{"compound": "Fe₂Pd₇Pt₂", "space_group": "#2", "method": "r2SCAN", "density of states at the Fermi energy [per eV per atom]": 0.64}
{"compound": "CaNi3AgB", "space_group": "P6/mmm", "method": "r2SCAN", "density of states at the Fermi energy [per eV per atom]": 0.30}
{"compound": "RbAgHgBr₅", "space_group": "#15", "method": "r²SCAN+rVV10", "density of states at the Fermi energy [per eV per atom]": 0.24}
{"compound": "MgRhAu₂", "space_group": "#123", "method": "r2SCAN", "density of states at the Fermi energy [per eV per atom]": 0.52}
{"compound": "CeZnAsO", "space_group": "#129", "method": "r2SCAN", "density of states at the Fermi energy [per eV per atom]": 0.066}
{"compound": "Na₂CaUTe₄", "space_group": "#10", "method": "r²SCAN+rVV10", "density of states at the Fermi energy [per eV per atom]": 0.27}
{"compound": "HgIn₂ThBr₆", "space_group": "#1", "method": "r²SCAN+rVV10", "density of states at the Fermi energy [per eV per atom]": 0.025}
{"compound": "Au₂SnP₂", "space_group": "#63", "method": "r2SCAN", "density of states at the Fermi energy [per eV per atom]": 0.34}
{"compound": "TaPt₁₄Cu", "space_group": "#123", "method": "r2SCAN", "density of states at the Fermi energy [per eV per atom]": 1.13}
{"compound": "Ca₃Pd₈Pt", "space_group": "#166", "method": "r2SCAN", "density of states at the Fermi energy [per eV per atom]": 0.68}
{"compound": "CaMgZn", "space_group": "Pnma", "method": "r2SCAN", "density of states at the Fermi energy [per eV per atom]": 0.54}
{"compound": "Ta₂MnFe₃", "space_group": "#194", "method": "r2SCAN", "density of states at the Fermi energy [per eV per atom]": 0.76}
{"compound": "Sr₂Rh₄Bi₃", "space_group": "#64", "method": "r2SCAN", "density of states at the Fermi energy [per eV per atom]": 0.65}
{"compound": "Sc3Pd5Ag", "space_group": "P63/mcm", "method": "r2SCAN", "density of states at the Fermi energy [per eV per atom]": 0.49}
{"compound": "Mg₄Pt₁₅Sn", "space_group": "#123", "method": "r2SCAN", "density of states at the Fermi energy [per eV per atom]": 0.82}
{"compound": "V4FeRu", "space_group": "P4/mmm", "method": "r2SCAN", "density of states at the Fermi energy [per eV per atom]": 0.72}